Computed values

At the DFT (PBEsol) level, C replacing a host Si atom at the Σ5 (210)[001] symmetric tilt GB of diamond-cubic Si (charge 0, one solute atom per 0.99 nm²) (remark: not checked against measurements) shows an E_seg at the most favorable segregation site, relative to a substitutional site in bulk Si (negative if bound) of -0.38 eV.